First-principles data

rhombohedral ScSe<sub>3</sub>Si [R-3], temperature: 300, mass of: Sc, mass: 209.0 by Boltzmann equation in r²SCAN+rVV10, with Sc's mass set to 209 -> coherence fraction κ<sub>C</sub>/(κ<sub>P</sub> + κ<sub>C</sub>) at 300 K from r2SCAN BTE calculations with one element's mass modified 1.60 %, r2SCAN BTE 4ph share of heat-carrying phonon scattering at T = 300 K with mass substitution on one element 5.7 %, phonon mean free path at 50% cumulative lattice thermal conductivity at 300 K (BTE, r2SCAN, one element's mass changed) 110.8 nm, κ<sub>ph</sub>,a (300 K, r2SCAN BTE, modified mass for one atomic species) 7.85 W/(m K), κ<sub>l</sub>,b (300 K, BTE, r2SCAN, mass substitution on one element) 7.85 W/(m K), c-axis lattice thermal conductivity at 300 K from the Boltzmann transport equation in r2SCAN with the atomic mass of one element altered 1.55 W/(m K)
sulvanite-type Cu3VTe4 [P-43m], temperature: 300, mass of: V, mass: 180.9 by Boltzmann equation in r²SCAN, with V's mass set to 180.9 -> coherence fraction κ<sub>C</sub>/(κ<sub>P</sub> + κ<sub>C</sub>) at 300 K from r2SCAN BTE calculations with one element's mass modified 0.81 %, r2SCAN BTE 4ph share of heat-carrying phonon scattering at T = 300 K with mass substitution on one element 8.9 %, phonon mean free path at 50% cumulative lattice thermal conductivity at 300 K (BTE, r2SCAN, one element's mass changed) 109.1 nm, κ<sub>ph</sub>,a (300 K, r2SCAN BTE, modified mass for one atomic species) 5.82 W/(m K), κ<sub>l</sub>,b (300 K, BTE, r2SCAN, mass substitution on one element) 5.82 W/(m K), c-axis lattice thermal conductivity at 300 K from the Boltzmann transport equation in r2SCAN with the atomic mass of one element altered 5.82 W/(m K)
cubic zinc sulfide, temperature: 300, grain: 20, mass of: S, mass: 16.0 by Boltzmann equation in r²SCAN, with S's mass set to 16 -> coherence fraction κ<sub>C</sub>/(κ<sub>P</sub> + κ<sub>C</sub>) at 300 K from r2SCAN BTE calculations with one element's mass modified 1.00 %, r2SCAN BTE 4ph share of heat-carrying phonon scattering at T = 300 K with mass substitution on one element 17.0 %, phonon mean free path at 50% cumulative lattice thermal conductivity at 300 K (BTE, r2SCAN, one element's mass changed) 347.1 nm, κ<sub>ph</sub>,a (300 K, r2SCAN BTE, modified mass for one atomic species) 40.50 W/(m K), κ<sub>l</sub>,b (300 K, BTE, r2SCAN, mass substitution on one element) 40.50 W/(m K), c-axis lattice thermal conductivity at 300 K from the Boltzmann transport equation in r2SCAN with the atomic mass of one element altered 40.50 W/(m K)
orthorhombic BaHgMgSb<sub>2</sub> [Pnma], temperature: 300, mass of: Hg, mass: 112.4 by Boltzmann equation in r²SCAN+rVV10, with Hg's mass set to 112.4 -> coherence fraction κ<sub>C</sub>/(κ<sub>P</sub> + κ<sub>C</sub>) at 300 K from r2SCAN BTE calculations with one element's mass modified 26.56 %, r2SCAN BTE 4ph share of heat-carrying phonon scattering at T = 300 K with mass substitution on one element 19.4 %, phonon mean free path at 50% cumulative lattice thermal conductivity at 300 K (BTE, r2SCAN, one element's mass changed) 8.0 nm, κ<sub>ph</sub>,a (300 K, r2SCAN BTE, modified mass for one atomic species) 0.34 W/(m K), κ<sub>l</sub>,b (300 K, BTE, r2SCAN, mass substitution on one element) 0.73 W/(m K), c-axis lattice thermal conductivity at 300 K from the Boltzmann transport equation in r2SCAN with the atomic mass of one element altered 0.47 W/(m K)
monoclinic AlMoO<sub>4</sub> [C2/m], temperature: 300, mass of: Mo, mass: 183.8 by Boltzmann equation in r²SCAN, with Mo's mass set to 183.8 -> coherence fraction κ<sub>C</sub>/(κ<sub>P</sub> + κ<sub>C</sub>) at 300 K from r2SCAN BTE calculations with one element's mass modified 2.20 %, r2SCAN BTE 4ph share of heat-carrying phonon scattering at T = 300 K with mass substitution on one element 3.3 %, phonon mean free path at 50% cumulative lattice thermal conductivity at 300 K (BTE, r2SCAN, one element's mass changed) 55.7 nm, κ<sub>ph</sub>,a (300 K, r2SCAN BTE, modified mass for one atomic species) 19.56 W/(m K), κ<sub>l</sub>,b (300 K, BTE, r2SCAN, mass substitution on one element) 35.02 W/(m K), c-axis lattice thermal conductivity at 300 K from the Boltzmann transport equation in r2SCAN with the atomic mass of one element altered 20.85 W/(m K)
rhombohedral Lu<sub>2</sub>O<sub>3</sub> (lutetium oxide) [R-3c], temperature: 300, mass of: Lu, mass: 45.0 by Boltzmann equation in r²SCAN, with Lu's mass set to 45 -> coherence fraction κ<sub>C</sub>/(κ<sub>P</sub> + κ<sub>C</sub>) at 300 K from r2SCAN BTE calculations with one element's mass modified 3.00 %, r2SCAN BTE 4ph share of heat-carrying phonon scattering at T = 300 K with mass substitution on one element 3.0 %, phonon mean free path at 50% cumulative lattice thermal conductivity at 300 K (BTE, r2SCAN, one element's mass changed) 63.6 nm, κ<sub>ph</sub>,a (300 K, r2SCAN BTE, modified mass for one atomic species) 17.47 W/(m K), κ<sub>l</sub>,b (300 K, BTE, r2SCAN, mass substitution on one element) 17.47 W/(m K), c-axis lattice thermal conductivity at 300 K from the Boltzmann transport equation in r2SCAN with the atomic mass of one element altered 15.99 W/(m K)
tetragonal As<sub>2</sub>Cd<sub>2</sub>Mg [I4<sub>1</sub>/acd], temperature: 300, mass of: Mg, mass: 65.4 by Boltzmann equation in r²SCAN+rVV10, with Mg's mass set to 65.4 -> coherence fraction κ<sub>C</sub>/(κ<sub>P</sub> + κ<sub>C</sub>) at 300 K from r2SCAN BTE calculations with one element's mass modified 33.89 %, r2SCAN BTE 4ph share of heat-carrying phonon scattering at T = 300 K with mass substitution on one element 11.7 %, phonon mean free path at 50% cumulative lattice thermal conductivity at 300 K (BTE, r2SCAN, one element's mass changed) 51.5 nm, κ<sub>ph</sub>,a (300 K, r2SCAN BTE, modified mass for one atomic species) 0.92 W/(m K), κ<sub>l</sub>,b (300 K, BTE, r2SCAN, mass substitution on one element) 0.92 W/(m K), c-axis lattice thermal conductivity at 300 K from the Boltzmann transport equation in r2SCAN with the atomic mass of one element altered 0.75 W/(m K)
tetragonal AlTaO<sub>4</sub> (aluminum tantalate) [I4<sub>1</sub>md], temperature: 300, mass of: Al, mass: 10.8 by Boltzmann equation in r²SCAN, with Al's mass set to 10.8 -> coherence fraction κ<sub>C</sub>/(κ<sub>P</sub> + κ<sub>C</sub>) at 300 K from r2SCAN BTE calculations with one element's mass modified 4.00 %, r2SCAN BTE 4ph share of heat-carrying phonon scattering at T = 300 K with mass substitution on one element 5.0 %, phonon mean free path at 50% cumulative lattice thermal conductivity at 300 K (BTE, r2SCAN, one element's mass changed) 42.2 nm, κ<sub>ph</sub>,a (300 K, r2SCAN BTE, modified mass for one atomic species) 12.97 W/(m K), κ<sub>l</sub>,b (300 K, BTE, r2SCAN, mass substitution on one element) 12.97 W/(m K), c-axis lattice thermal conductivity at 300 K from the Boltzmann transport equation in r2SCAN with the atomic mass of one element altered 11.93 W/(m K)
cubic CoGePa [F-43m], temperature: 300, mass of: Ge, mass: 118.7 by Boltzmann equation in r²SCAN, with Ge's mass set to 118.7 -> coherence fraction κ<sub>C</sub>/(κ<sub>P</sub> + κ<sub>C</sub>) at 300 K from r2SCAN BTE calculations with one element's mass modified 8.00 %, r2SCAN BTE 4ph share of heat-carrying phonon scattering at T = 300 K with mass substitution on one element 15.0 %, phonon mean free path at 50% cumulative lattice thermal conductivity at 300 K (BTE, r2SCAN, one element's mass changed) 5.9 nm, κ<sub>ph</sub>,a (300 K, r2SCAN BTE, modified mass for one atomic species) 2.53 W/(m K), κ<sub>l</sub>,b (300 K, BTE, r2SCAN, mass substitution on one element) 2.53 W/(m K), c-axis lattice thermal conductivity at 300 K from the Boltzmann transport equation in r2SCAN with the atomic mass of one element altered 2.53 W/(m K)
orthorhombic N<sub>2</sub>Si<sub>2</sub>Sn [Cmc2<sub>1</sub>], temperature: 300, mass of: Sn, mass: 28.0 by Boltzmann equation in r²SCAN, with Sn's mass set to 28 -> coherence fraction κ<sub>C</sub>/(κ<sub>P</sub> + κ<sub>C</sub>) at 300 K from r2SCAN BTE calculations with one element's mass modified 0.17 %, r2SCAN BTE 4ph share of heat-carrying phonon scattering at T = 300 K with mass substitution on one element 3.5 %, phonon mean free path at 50% cumulative lattice thermal conductivity at 300 K (BTE, r2SCAN, one element's mass changed) 491.1 nm, κ<sub>ph</sub>,a (300 K, r2SCAN BTE, modified mass for one atomic species) 52.62 W/(m K), κ<sub>l</sub>,b (300 K, BTE, r2SCAN, mass substitution on one element) 73.55 W/(m K), c-axis lattice thermal conductivity at 300 K from the Boltzmann transport equation in r2SCAN with the atomic mass of one element altered 91.27 W/(m K)
PbWO4-III [P21/c], temperature: 300, mass of: Pb, mass: 40.0 by Boltzmann equation in r²SCAN, with Pb's mass set to 40 -> coherence fraction κ<sub>C</sub>/(κ<sub>P</sub> + κ<sub>C</sub>) at 300 K from r2SCAN BTE calculations with one element's mass modified 56.35 %, r2SCAN BTE 4ph share of heat-carrying phonon scattering at T = 300 K with mass substitution on one element 17.5 %, phonon mean free path at 50% cumulative lattice thermal conductivity at 300 K (BTE, r2SCAN, one element's mass changed) 4.1 nm, κ<sub>ph</sub>,a (300 K, r2SCAN BTE, modified mass for one atomic species) 0.82 W/(m K), κ<sub>l</sub>,b (300 K, BTE, r2SCAN, mass substitution on one element) 1.21 W/(m K), c-axis lattice thermal conductivity at 300 K from the Boltzmann transport equation in r2SCAN with the atomic mass of one element altered 1.03 W/(m K)
tetragonal CdHgP<sub>4</sub>Sn<sub>2</sub> [I-4], temperature: 300, mass of: Hg, mass: 112.4 by Boltzmann equation in r²SCAN+rVV10, with Hg's mass set to 112.4 -> coherence fraction κ<sub>C</sub>/(κ<sub>P</sub> + κ<sub>C</sub>) at 300 K from r2SCAN BTE calculations with one element's mass modified 1.06 %, r2SCAN BTE 4ph share of heat-carrying phonon scattering at T = 300 K with mass substitution on one element 24.7 %, phonon mean free path at 50% cumulative lattice thermal conductivity at 300 K (BTE, r2SCAN, one element's mass changed) 161.8 nm, κ<sub>ph</sub>,a (300 K, r2SCAN BTE, modified mass for one atomic species) 6.79 W/(m K), κ<sub>l</sub>,b (300 K, BTE, r2SCAN, mass substitution on one element) 6.79 W/(m K), c-axis lattice thermal conductivity at 300 K from the Boltzmann transport equation in r2SCAN with the atomic mass of one element altered 6.73 W/(m K)
Au3InO6 [R-3m], temperature: 300, mass of: In, mass: 300.0 by Boltzmann equation in r²SCAN+rVV10, with In's mass set to 300 -> coherence fraction κ<sub>C</sub>/(κ<sub>P</sub> + κ<sub>C</sub>) at 300 K from r2SCAN BTE calculations with one element's mass modified 0.87 %, r2SCAN BTE 4ph share of heat-carrying phonon scattering at T = 300 K with mass substitution on one element 5.2 %, phonon mean free path at 50% cumulative lattice thermal conductivity at 300 K (BTE, r2SCAN, one element's mass changed) 77.9 nm, κ<sub>ph</sub>,a (300 K, r2SCAN BTE, modified mass for one atomic species) 26.33 W/(m K), κ<sub>l</sub>,b (300 K, BTE, r2SCAN, mass substitution on one element) 26.33 W/(m K), c-axis lattice thermal conductivity at 300 K from the Boltzmann transport equation in r2SCAN with the atomic mass of one element altered 1.56 W/(m K)
YbTa2O6 [Pnma], temperature: 300, mass of: Yb, mass: 87.6 by Boltzmann equation in r²SCAN, with Yb's mass set to 87.6 -> coherence fraction κ<sub>C</sub>/(κ<sub>P</sub> + κ<sub>C</sub>) at 300 K from r2SCAN BTE calculations with one element's mass modified 7.64 %, r2SCAN BTE 4ph share of heat-carrying phonon scattering at T = 300 K with mass substitution on one element 4.1 %, phonon mean free path at 50% cumulative lattice thermal conductivity at 300 K (BTE, r2SCAN, one element's mass changed) 26.8 nm, κ<sub>ph</sub>,a (300 K, r2SCAN BTE, modified mass for one atomic species) 4.87 W/(m K), κ<sub>l</sub>,b (300 K, BTE, r2SCAN, mass substitution on one element) 9.41 W/(m K), c-axis lattice thermal conductivity at 300 K from the Boltzmann transport equation in r2SCAN with the atomic mass of one element altered 4.93 W/(m K)
delafossite CuCoO2 [R-3m], temperature: 300, mass of: Co, mass: 192.2 by Boltzmann equation in r²SCAN, with Co's mass set to 192.2 -> coherence fraction κ<sub>C</sub>/(κ<sub>P</sub> + κ<sub>C</sub>) at 300 K from r2SCAN BTE calculations with one element's mass modified 0.08 %, r2SCAN BTE 4ph share of heat-carrying phonon scattering at T = 300 K with mass substitution on one element 15.0 %, phonon mean free path at 50% cumulative lattice thermal conductivity at 300 K (BTE, r2SCAN, one element's mass changed) 185.0 nm, κ<sub>ph</sub>,a (300 K, r2SCAN BTE, modified mass for one atomic species) 93.17 W/(m K), κ<sub>l</sub>,b (300 K, BTE, r2SCAN, mass substitution on one element) 93.17 W/(m K), c-axis lattice thermal conductivity at 300 K from the Boltzmann transport equation in r2SCAN with the atomic mass of one element altered 69.21 W/(m K)
monoclinic As<sub>4</sub>Cu<sub>6</sub>S<sub>9</sub> [P2<sub>1</sub>], temperature: 300, mass of: Cu, mass: 200.0 by Boltzmann equation in r²SCAN+rVV10, with Cu's mass set to 200 -> coherence fraction κ<sub>C</sub>/(κ<sub>P</sub> + κ<sub>C</sub>) at 300 K from r2SCAN BTE calculations with one element's mass modified 10.26 %, r2SCAN BTE 4ph share of heat-carrying phonon scattering at T = 300 K with mass substitution on one element 8.0 %, phonon mean free path at 50% cumulative lattice thermal conductivity at 300 K (BTE, r2SCAN, one element's mass changed) 88.7 nm, κ<sub>ph</sub>,a (300 K, r2SCAN BTE, modified mass for one atomic species) 1.78 W/(m K), κ<sub>l</sub>,b (300 K, BTE, r2SCAN, mass substitution on one element) 1.83 W/(m K), c-axis lattice thermal conductivity at 300 K from the Boltzmann transport equation in r2SCAN with the atomic mass of one element altered 1.59 W/(m K)
delafossite copper scandium oxide [R-3m], temperature: 300, mass of: Cu, mass: 10.0 by Boltzmann equation in r²SCAN, with Cu's mass set to 10 -> coherence fraction κ<sub>C</sub>/(κ<sub>P</sub> + κ<sub>C</sub>) at 300 K from r2SCAN BTE calculations with one element's mass modified 0.62 %, r2SCAN BTE 4ph share of heat-carrying phonon scattering at T = 300 K with mass substitution on one element 11.4 %, phonon mean free path at 50% cumulative lattice thermal conductivity at 300 K (BTE, r2SCAN, one element's mass changed) 112.4 nm, κ<sub>ph</sub>,a (300 K, r2SCAN BTE, modified mass for one atomic species) 26.07 W/(m K), κ<sub>l</sub>,b (300 K, BTE, r2SCAN, mass substitution on one element) 26.07 W/(m K), c-axis lattice thermal conductivity at 300 K from the Boltzmann transport equation in r2SCAN with the atomic mass of one element altered 33.86 W/(m K)
tetragonal Pd<sub>3</sub>Pt<sub>5</sub>Se<sub>8</sub> [P-4], temperature: 300, grain: 50, mass of: Pt, mass: 106.4 by Boltzmann equation in r²SCAN, with Pt's mass set to 106.4 -> coherence fraction κ<sub>C</sub>/(κ<sub>P</sub> + κ<sub>C</sub>) at 300 K from r2SCAN BTE calculations with one element's mass modified 1.36 %, r2SCAN BTE 4ph share of heat-carrying phonon scattering at T = 300 K with mass substitution on one element 7.7 %, phonon mean free path at 50% cumulative lattice thermal conductivity at 300 K (BTE, r2SCAN, one element's mass changed) 139.3 nm, κ<sub>ph</sub>,a (300 K, r2SCAN BTE, modified mass for one atomic species) 13.67 W/(m K), κ<sub>l</sub>,b (300 K, BTE, r2SCAN, mass substitution on one element) 13.67 W/(m K), c-axis lattice thermal conductivity at 300 K from the Boltzmann transport equation in r2SCAN with the atomic mass of one element altered 11.13 W/(m K)
rhombohedral La<sub>3</sub>O<sub>14</sub>Sn<sub>4</sub>Y [R-3m], temperature: 300, mass of: Y, mass: 20.0 by Boltzmann equation in r²SCAN, with Y's mass set to 20 -> coherence fraction κ<sub>C</sub>/(κ<sub>P</sub> + κ<sub>C</sub>) at 300 K from r2SCAN BTE calculations with one element's mass modified 25.00 %, r2SCAN BTE 4ph share of heat-carrying phonon scattering at T = 300 K with mass substitution on one element 31.0 %, phonon mean free path at 50% cumulative lattice thermal conductivity at 300 K (BTE, r2SCAN, one element's mass changed) 27.4 nm, κ<sub>ph</sub>,a (300 K, r2SCAN BTE, modified mass for one atomic species) 1.80 W/(m K), κ<sub>l</sub>,b (300 K, BTE, r2SCAN, mass substitution on one element) 1.80 W/(m K), c-axis lattice thermal conductivity at 300 K from the Boltzmann transport equation in r2SCAN with the atomic mass of one element altered 3.32 W/(m K)
HfGeO4 [Cmmm], temperature: 300, grain: 20, mass of: Ge, mass: 118.7 by Boltzmann equation in r²SCAN, with Ge's mass set to 118.7 -> coherence fraction κ<sub>C</sub>/(κ<sub>P</sub> + κ<sub>C</sub>) at 300 K from r2SCAN BTE calculations with one element's mass modified 1.00 %, r2SCAN BTE 4ph share of heat-carrying phonon scattering at T = 300 K with mass substitution on one element 4.0 %, phonon mean free path at 50% cumulative lattice thermal conductivity at 300 K (BTE, r2SCAN, one element's mass changed) 45.3 nm, κ<sub>ph</sub>,a (300 K, r2SCAN BTE, modified mass for one atomic species) 15.63 W/(m K), κ<sub>l</sub>,b (300 K, BTE, r2SCAN, mass substitution on one element) 20.69 W/(m K), c-axis lattice thermal conductivity at 300 K from the Boltzmann transport equation in r2SCAN with the atomic mass of one element altered 23.29 W/(m K)
half-Heusler GeIrTa, temperature: 300, grain: 20, mass of: Ta, mass: 51.0 by Boltzmann equation in r²SCAN+rVV10, with Ta's mass set to 51 -> coherence fraction κ<sub>C</sub>/(κ<sub>P</sub> + κ<sub>C</sub>) at 300 K from r2SCAN BTE calculations with one element's mass modified 0.41 %, r2SCAN BTE 4ph share of heat-carrying phonon scattering at T = 300 K with mass substitution on one element 2.5 %, phonon mean free path at 50% cumulative lattice thermal conductivity at 300 K (BTE, r2SCAN, one element's mass changed) 189.5 nm, κ<sub>ph</sub>,a (300 K, r2SCAN BTE, modified mass for one atomic species) 45.42 W/(m K), κ<sub>l</sub>,b (300 K, BTE, r2SCAN, mass substitution on one element) 45.42 W/(m K), c-axis lattice thermal conductivity at 300 K from the Boltzmann transport equation in r2SCAN with the atomic mass of one element altered 45.42 W/(m K)
BeGeN2 [I-42d], temperature: 300, mass of: Be, mass: 72.6 by Boltzmann equation in r²SCAN+rVV10, with Be's mass set to 72.6 -> coherence fraction κ<sub>C</sub>/(κ<sub>P</sub> + κ<sub>C</sub>) at 300 K from r2SCAN BTE calculations with one element's mass modified 0.00 %, r2SCAN BTE 4ph share of heat-carrying phonon scattering at T = 300 K with mass substitution on one element 3.0 %, phonon mean free path at 50% cumulative lattice thermal conductivity at 300 K (BTE, r2SCAN, one element's mass changed) 158.4 nm, κ<sub>ph</sub>,a (300 K, r2SCAN BTE, modified mass for one atomic species) 64.52 W/(m K), κ<sub>l</sub>,b (300 K, BTE, r2SCAN, mass substitution on one element) 64.52 W/(m K), c-axis lattice thermal conductivity at 300 K from the Boltzmann transport equation in r2SCAN with the atomic mass of one element altered 72.59 W/(m K)
tetragonal CdHgTe<sub>2</sub> [I-42d], temperature: 300, mass of: Hg, mass: 112.4 by Boltzmann equation in r²SCAN, with Hg's mass set to 112.4 -> coherence fraction κ<sub>C</sub>/(κ<sub>P</sub> + κ<sub>C</sub>) at 300 K from r2SCAN BTE calculations with one element's mass modified 9.55 %, r2SCAN BTE 4ph share of heat-carrying phonon scattering at T = 300 K with mass substitution on one element 36.4 %, phonon mean free path at 50% cumulative lattice thermal conductivity at 300 K (BTE, r2SCAN, one element's mass changed) 38.4 nm, κ<sub>ph</sub>,a (300 K, r2SCAN BTE, modified mass for one atomic species) 1.21 W/(m K), κ<sub>l</sub>,b (300 K, BTE, r2SCAN, mass substitution on one element) 1.21 W/(m K), c-axis lattice thermal conductivity at 300 K from the Boltzmann transport equation in r2SCAN with the atomic mass of one element altered 1.40 W/(m K)
trigonal MoP<sub>2</sub>S<sub>2</sub> [P3m1], temperature: 300, mass of: P, mass: 80.0 by Boltzmann equation in r²SCAN+rVV10, with P's mass set to 80 -> coherence fraction κ<sub>C</sub>/(κ<sub>P</sub> + κ<sub>C</sub>) at 300 K from r2SCAN BTE calculations with one element's mass modified 0.00 %, r2SCAN BTE 4ph share of heat-carrying phonon scattering at T = 300 K with mass substitution on one element 10.0 %, phonon mean free path at 50% cumulative lattice thermal conductivity at 300 K (BTE, r2SCAN, one element's mass changed) 98.1 nm, κ<sub>ph</sub>,a (300 K, r2SCAN BTE, modified mass for one atomic species) 67.90 W/(m K), κ<sub>l</sub>,b (300 K, BTE, r2SCAN, mass substitution on one element) 67.90 W/(m K), c-axis lattice thermal conductivity at 300 K from the Boltzmann transport equation in r2SCAN with the atomic mass of one element altered 0.72 W/(m K)